Computed values

Formula  Symmetry  Functional  Average Cs nearest-neighbor distance [angstrom]  Average Rb nearest-neighbor distance [angstrom]
Cs₄Rb₂OTe₂  C2/m  r2SCAN meta-GGA  2.831  2.806